compound, space group, system, experiment, method, calculated band-gap energy [eV]
SrPdSb, P-6m2, "+3% strain along [1-100], no Poisson relaxation", -, HSE06, 0.00
Pb3Hf2ZrO9, P3m1, -, -, HSE06, 4.19
Na2LiTaS4, P-42m, -1% uniaxial strain along [100], -, PBEsol, 3.13
ordered V2CS0.5Se0.5, P-6m2, -, -, r2SCAN, 0.00
Sr3Ga2O6, I4/mmm, -, -, HSE06, 2.87
ordered Ge0.3Si0.7, R3m, biaxially strained by +0.75% in the (0001) plane, "Ge0.3Si0.7 (alloy, amorphous): optical gap = 1.55 eV (film, hydrogenated (a-Si1-xGex:H), glow discharge)", HSE06, 1.03
CuV2O6, P-1, "+1% strain along [001], no Poisson relaxation", -, WC, 0.59
TaTiCN, Pmm2, -, -, HSE06, 0.00
AcCuTeO6, P312, -, -, AM05, 0.28
RbOsF6, R-3, -, -, AM05, 1.14
K2LaBiS4, P2/m, -, -, r²SCAN0, 3.60
vacancy-ordered double perovskite Rb2TiCl6, -, -, -, HSE06, 3.52